First-principles data

According to MACE-MPA-0 (machine-learned potential), Pb4ZnSn3Se4Te4 (C2/m) (remark: doubtful: the cell and its end members may not have kept one structure) has an energy of mixing ΔE_mix (reference states: PbSnSeTe and PbZnSeTe, both in space group P2/m) of 19.17 meV per atom.